Calculated properties

Within r²SCAN, the (100) surface of gamma-P3N5 (Imm2) (3.9 Å film) is found to have a surface energy σ of 2.9 J/m².
The (100) surface of Li3Cl2I (I4/mmm) (11.6 Å film) was studied in GGA-PBEsol, where its mean nearest-neighbour distance equals 2.515 Å, its slab thickness between the outermost nuclei equals 10.75 Å and its shortest nearest-neighbor distance equals 2.382 Å.
the Nb$_2$CN(110) surface (No. 123) (6.6 Å thin film) was studied in GGA-PBE (remark: doubtful: it includes the strain energy of another functional's geometry), where its surface energy σ equals 1.3 J/m².
The (110) surface of Cs (Fm-3m) (8.1 Å film) was studied in GGA-PBEsol, where its work function Φ equals 2.0 eV. Experiment gives Cs (bcc, Im-3m) a work function of 2.18 eV (single crystal, (110) face).